Simulation summary

At the HSE06 on r2SCAN geometries level, wurtzite CdS (P6₃mc) containing 1.2×10²¹ cm⁻³ of Ga on the Cd site (6.25% substitution) (neutral dopants in a periodic supercell, lattice constants fixed at the undoped r2SCAN+rVV10 values, without SOC) (remark: not checked against measurements) shows a Fermi velocity relative to that of the undoped band, corrected for supercell zone folding of 1.05, a spectral weight of the unfolded band at the Fermi surface of 71 %, a proportion of the band's wavefunction weight on Ga sites at E = EF of 18 % and a projected weight of the undoped band on the atom to be replaced, at the Fermi surface of 2.9 %. At the HSE06 on r2SCAN geometries level, CdTe (F-43m) with As on 6.25% of the Te sites (9.0×10²⁰ cm⁻³) (periodic array of neutral dopants, at the undoped r2SCAN+rVV10 lattice, no spin-orbit coupling) (remark: not checked against measurements) shows a Fermi velocity relative to that of the undoped band, corrected for supercell zone folding of 1.02, a spectral weight of the unfolded band at the Fermi surface of 82 %, a proportion of the band's wavefunction weight on As sites at E = EF of 10 % and a projected weight of the undoped band on the atom to be replaced, at the Fermi surface of 5.3 %. At the r2SCAN on r2SCAN+rVV10 geometries level, 2H-WSe2 (P63/mmc) with 6.25% of the Se atoms replaced by Te (2.0×10²¹ cm⁻³) (layered crystal in bulk form, neutral dopant superlattice, r2SCAN+rVV10 cell parameters of the undoped host, SOC excluded) (remark: not checked against measurements) shows a doped-to-undoped conduction band velocity ratio at the filling level for one electron per dopant, corrected for supercell band folding of 1.07, a spectral weight of the unfolded conduction band at the level corresponding to one electron per dopant of 96 %, a Te character of the conduction band at the Fermi level corresponding to one electron per dopant of 3.5 % and a contribution of the replaced host atom to the conduction band before doping, at the Fermi level for one electron per dopant of 2.3 %. According to HSE06 on r2SCAN+rVV10 geometries, 2H-MoTe2 (P63/mmc) with Si on 2.08% of the Te sites (5.4×10²⁰ cm⁻³) (bulk layered crystal, periodic array of neutral dopants, at the undoped r2SCAN+rVV10 lattice, no spin-orbit coupling) (remark: not checked against measurements) has a ratio of doped to undoped valence-band velocity, folding-corrected, at the level for one hole per dopant of 0.77, a fraction of spectral weight preserved in the unfolded valence band at the energy that one hole per impurity atom would reach of 79 %, a Si site projection of the valence band at the Fermi level of one hole per dopant of 0.4 % and a fraction of undoped valence-band states on the atom that the dopant replaces, at EF for one hole per dopant of 0.6 %. According to HSE06 on r2SCAN+rVV10 geometries, HfS2 (P-3m1) with 11.1% V substitution for Hf (1.7×10²¹ cm⁻³) (layered crystal in bulk form, neutral dopant superlattice, r2SCAN+rVV10 cell parameters of the undoped host, SOC excluded) (remark: not checked against measurements) has a doped-to-undoped conduction band velocity ratio at the filling level for one electron per dopant, corrected for supercell band folding of 0.84, a spectral weight of the unfolded conduction band at the level corresponding to one electron per dopant of 63 %, a V character of the conduction band at the Fermi level corresponding to one electron per dopant of 33 % and a contribution of the replaced host atom to the conduction band before doping, at the Fermi level for one electron per dopant of 8.3 %. At the TASK on r2SCAN geometries level, Be-substituted GaSb (F-43m, Ga-site dopant fraction 6.25%, dopant concentration 1.1×10²¹ cm⁻³) (neutral dopants in a periodic supercell, lattice constants fixed at the undoped r2SCAN+rVV10 values, without SOC) (remark: not checked against measurements) shows a Fermi velocity relative to that of the undoped band, corrected for supercell zone folding of 0.99, a spectral weight of the unfolded band at the Fermi surface of 98 %, a proportion of the band's wavefunction weight on Be sites at E = EF of 1.1 % and a projected weight of the undoped band on the atom to be replaced, at the Fermi surface of 1.5 %. According to TASK on r2SCAN geometries, Cl_Se-doped wurtzite CdSe (P63mc, 1.39% of Se sites, 2.4×10²⁰ cm⁻³) (neutral dopants in a periodic supercell, lattice constants fixed at the undoped r2SCAN+rVV10 values, without SOC) (remark: not checked against measurements) has a Fermi velocity relative to that of the undoped band, corrected for supercell zone folding of 0.99, a spectral weight of the unfolded band at the Fermi surface of 98 %, a proportion of the band's wavefunction weight on Cl sites at E = EF of 0.6 % and a projected weight of the undoped band on the atom to be replaced, at the Fermi surface of 0.6 %. According to TASK on r2SCAN geometries, Si3Ge (P-4m2) with Bi on 1.56% of the Ge sites (1.9×10²⁰ cm⁻³) (ordered alloy, periodic array of neutral dopants, at the undoped r2SCAN lattice, no spin-orbit coupling) (remark: not checked against measurements) has a Fermi velocity relative to that of the undoped band, corrected for supercell zone folding of 1, a spectral weight of the unfolded band at the Fermi surface of 72 %, a proportion of the band's wavefunction weight on Bi sites at E = EF of 6.2 % and a projected weight of the undoped band on the atom to be replaced, at the Fermi surface of 0.6 %.